DFT results

Crystal & Space group & System & Method & Result \\
\hline
BaCa$_{2}$Mg$_{2}$Sn$_{2}$ intermetallic & R-3m & - & optB88-vdW & average DOS within approximately ±0.4 eV of the Fermi level 0.253 states/eV per atom \\
hafnium niobium titanium oxide HfNb$_{2}$TiO$_{8}$ & Pm & nitrogen replacing oxygen (site 1 of 8), site fraction 1/16 & PBEsol & average DOS within approximately ±0.4 eV of the Fermi level 0.233 states/eV per atom \\
rhodium nickel germanide Rh$_{2}$NiGe & Fm-3m & neutral vacant nickel site, cell size N$_{atoms}$ = 32 & r²SCAN+rVV10 & average DOS within approximately ±0.4 eV of the Fermi level 0.705 states/eV per atom; spin polarisation in the vicinity of the Fermi level -61.22 %; net μ$_{spin}$ per cell 10.35 Bohr magnetons; maximum spin magnetic moment on a single atom 0.920 Bohr magnetons \\
Pt$_{7}$Ag intermetallic & Fm-3m & - & PBEsol & average DOS within approximately ±0.4 eV of the Fermi level 1.168 states/eV per atom \\